Computed values

Within RPBE on r²SCAN geometries, the recoil ejection of SiCl from the surface of p(2×2)-reconstructed Si(100) slab (initially adsorbate-free, tilted dimers) with Cl added at a surface density of 5.1 nm⁻² (center-of-mass impulse on SiCl along the outward normal, with its Si atom 1.94 Å below the highest atom and 3 Si-Si bonds to the substrate, cell area 1.18 nm², T = 0 K) (remark: the same calculation in r2SCAN missed its lab check on differences between elements' cohesive energies) is found to have a frozen-atom removal energy (to take neutral SiCl far away with every atom frozen) of 5.28 eV.